Calculated properties

Task: estimate the DFT-PBE result for cubic Li₃Cd (Pm3̄m) (remark: doubtful: the cell and its end members may not have kept one structure).
Answer: ΔE_mix vs. Fm3̄m Li and Fm3̄m Cd -170.4 meV per atom